DFT results

[EAM (force field)] TiTaMo4 [Amm2], +1.6% uniaxial strain along [001]: energy relative to the unstrained structure = 3.360 meV/atom, uniaxial stress σ (positive in tension) = 4.160 GPa
[DFT (PBE)] Fe2Au3Ni3 [Pmmm]: magnetic moment = 0.99 μ_B/atom
[hybrid DFT (HSE06)] tetragonal lead titanate [P4mm]: theoretical energy gap = 2.94 eV
[r2SCAN+rVV10] tetragonal TlGaSb2 [P4/mmm]: DOS near E_F (about ±0.2 eV) = 0.459 states/eV per atom
[PET-OMat-S (machine-learned potential)] trigonal TaNbCN [P3m1]: lowest Γ-point phonon frequency excluding acoustic modes (imaginary reported as negative) = 155.9 1/cm
[DFT (PBEsol)] tetragonal Cu6TaVSe8 [P-4m2]: electron effective mass = 1.30 mₑ
[DFT-LDA] rhombohedral YAl3O6 [R3] (remark: doubtful: it includes the strain energy of another functional's geometry): formation energy from the elements = -3.45 eV per atom
[DFT (PBEsol)] monoclinic Ge2SnSiO8 [Pm], (001)-plane biaxial strain: -0.5%: atomic volume = 9.7 Å³ per atom